Compound; Space group; Functional; Result
tetragonal Ga1 Ni3 Sn4 Y2; No. 115; r²SCAN; "electron occupation of the 4d subshell per yttrium atom 2.1; mean energy of the filled yttrium 4d states measured from the Fermi level -2.48 eV; electron occupation of the 3d subshell per nickel atom 9.0; mean energy of the filled nickel 3d states measured from the Fermi level -1.86 eV; electron occupation of the 4s subshell per gallium atom 1.0; mean energy of the filled gallium 4s states measured from the Fermi level -7.56 eV"
trigonal C1 Hf1 Sn1 Ta1; No. 164; r²SCAN; bulk modulus 162 GPa
orthorhombic C8H20Cl3NPd; No. 71; r²SCAN+rVV10; "nearest-neighbour H–C distance 1.09 Å; nearest-neighbour N–C distance 1.51 Å; nearest-neighbour Pd–Cl distance 2.29 Å"
hexagonal As1 C2 Ga1 V4; No. 187; r²SCAN; "nearest-neighbour V–C distance 2.02 Å; nearest-neighbour V–As distance 2.51 Å; nearest-neighbour V–Ga distance 2.70 Å"